Computed values

When a neutral vacancy on the Si sublattice in fluorite-type NiSi2 (24-atom cell, Si-rich) is calculated with r²SCAN, the formation energy is 0.60 eV.

We ran r2SCAN+D3(BJ)-ATM+SOC on a neutral N interstitial in Ag2Cu (space group P4/mmm) (24-atom cell) and found that its DOS within ~0.4 eV of E_F is 0.298 states/eV per atom.